ordered Si0.5Ge2.5N4 in Cc, no. 9, C on the N site (site 6 of 8), 1 in 16 / HSE06@PBE / computed energy separation between the highest filled and lowest empty states 2.578 eV / total spin moment m_s of the cell 1 Bohr magnetons / largest local spin magnetic moment μ_spin 0.252 Bohr magnetons
Heusler FeCo2Si(110) surface, 5.9 Å film / DFT-PBEsol / electron work function 4.94 eV
ZnCd2S3 in P3m1, no. 156, Mg on the Cd site (site 1 of 2), 1 in 8 / DFT-PBE / unit-cell edge length a 4.057 angstrom / length of lattice vector c 10.01 angstrom / ⟨d_NN⟩ (dopant site, 4-fold coordination) 2.458 angstrom / per-atom volume change ΔV/V_0 -1.060 %
zirconium disilicide (ZrSi2), (001)-oriented film, about 9 Å thick / DFT-PBE / electronic density of states near the Fermi level (within about 0.2 eV) 0.384 states/eV per atom
BiSb3Se3Te3 in Cm, no. 8 / r2SCAN+D3(BJ) / formation energy -0.23 eV per atom
ordered MoS1.5Se0.5 in C2/m, no. 12, atomically thin sheet, 1 layer / GLLB-SC / computed lowest direct band-gap energy E_dir 2.342 eV
AuS in P63mc, (10-10) surface, 6.6 Å film / DFT-PBEsol / mean NN distance 2.353 angstrom / slab thickness between the outermost nuclei 4.924 angstrom / closest atom–atom distance 2.312 angstrom
Sn2ZrPtS8, sheet / HSE03 / valence band maximum below the vacuum level 6.92 eV
ordered Si0.5Ge0.5 in C2/m, no. 12 / PBE0@PBE / computed lowest direct band-gap energy E_dir 1.808 eV
HfGe2SiO8 in P2/m, no. 10 / PBE0@PBE / computed electronic band gap 4.53 eV
monoclinic caustic soda(010) surface, 6.7 Å film / DFT-PBEsol / surface energy per unit area 0.41 J m⁻²
AuCu4Al5 in Cm, (010) surface, 6.2 Å film / PET-OMat-S (machine-learned potential) / surface energy per unit area 1.11 J m⁻²